Simulation summary

- monoclinic Ba4H4Se4I3Br [Cm]: HSE06 (remark: doubtful: it includes the strain energy of another functional's geometry) alloy formation enthalpy from the P63mc parent compounds BaHSeI and BaHSeBr 2.367 meV/atom